Compound & System & Functional & Remark & Result \\
\hline
bare Cu(111) & reaction C5H9O2* → C5H9O* + O* at a full inhibitor layer of pivalic acid (bound by tBuCOOH → C5H9O2* + ½ H2; 3.4 per nm²), 1.48 nm² cell & transition-state theory on r2SCAN+rVV10 & this method missed its lab check on layers' densities and losses; faster ways of decomposing weren't searched; other bonds change too; the product can fall back, so it assumes a further step that takes 1 s; the products may lie far above their lowest places; with estimated vibrations & log10 of the net rate per site in s⁻¹, ignoring competing reactions (150 °C) -16.4; log10 of the net rate per site in s⁻¹, ignoring competing reactions (250 °C) -13.4; log10 of the net rate per site in s⁻¹, ignoring competing reactions (350 °C) -11.3; log10 of the net rate per site in s⁻¹, ignoring competing reactions (450 °C) -9.8 \\
a-HfO$_{2}$ with an OH site density of 6.7 sites/nm² & reaction O-H* + Y(MeCp)3 → O-Y(MeCp)2* + MeCpH (Y(MeCp)3 = tris(methylcyclopentadienyl)yttrium) at a full inhibitor layer of (dimethylamino)trimethylsilane (bound by SiMe3(NMe2) + H* → SiC3H9* + C2H7N; 2.5 per nm²), supercell area 1.19 nm², p$_{gas}$ = 10 Pa & transition-state theory on optB88-vdW//r2SCAN+rVV10 & not checked against measurements; a surface atom is drawn up, over an unknown barrier; an unconfirmed saddle; one patch of a glass that a learned potential made; with estimated vibrations & log10 of the net rate per site in s⁻¹, ignoring competing reactions (150 °C) -16.6; log10 of the net rate per site in s⁻¹, ignoring competing reactions (250 °C) -14.0; log10 of the net rate per site in s⁻¹, ignoring competing reactions (350 °C) -12.3 \\